{"formula": "*RhCl(CO)₂ → *Rh(CO)₂ + *Cl on Rh(111) predosed with chlorine to 6.0 atoms nm⁻²", "case": "1.01 nm² cell", "xc": "harmonic transition-state theory on RPBE//rev-vdW-DF2", "remark": "any barrier to entering the layer is left out; no saddle, and the path may rise further; may be too fast, as any rise to the separated fragments isn't counted", "decadic logarithm of the reactive sticking coefficient at 300 °C in the absence of blocking by the layer": -19.7}
{"formula": "H elimination step Mo(N(CH₃)₂)4(ad) → Mo(CH₃NCH₂)(N(CH₃)₂)3(ad) + H(ad) on O-modified Mo(110) (11.4 O adatoms/nm²)", "case": "1.75 nm² cell", "xc": "harmonic transition-state theory on r2SCAN+rVV10//rev-vdW-DF2", "remark": "the same calculation in rev-vdW-DF2 missed its lab check on clean surfaces' barriers; the layer has a lower arrangement that the search missed; any barrier to entering the layer is left out; may be too fast, as any rise to the separated fragments isn't counted", "decadic logarithm of the reactive sticking coefficient at 300 °C in the absence of blocking by the layer": 0.0}
{"formula": "HCOOH* → HCOO* + H* on EtCp-precovered Ru(0001) (1.3 EtCp/nm²)", "case": "1.59 nm² cell", "xc": "harmonic transition-state theory on rev-vdW-DF2", "remark": "this method missed its lab check on clean surfaces' barriers; any barrier to entering the layer is left out", "decadic logarithm of the reactive sticking coefficient at 300 °C in the absence of blocking by the layer": 0.0}
{"formula": "reaction AlH3(N(CH3)3)* → AlH2(N(CH3)3)* + H* on Ir(111) precovered with 11.6 Al per nm²", "case": "1.03 nm² cell", "xc": "harmonic transition-state theory on rev-vdW-DF2", "remark": "this method missed its lab check on clean surfaces' barriers; the surface itself rearranges; the search may have missed a lower arrangement of the layer; no saddle, as the path falls straight to the products; may be too fast, as any rise to the separated fragments isn't counted", "log10 of the reactive sticking coefficient at 300 °C": 0.0}